* V_O + 2F defect close to the β-Ga2O3(-201)/amorphous Al2O3 interface, 1.1 Å into β-Ga2O3 from interface 1: HSE06 (remark: one site in one model; not checked against measurements) binding energy (positive if bound) relative to 2 separate atoms of interstitial F 4.5 Å into the β-Ga2O3 (Fermi level at the CBM of β-Ga2O3) 2.06 eV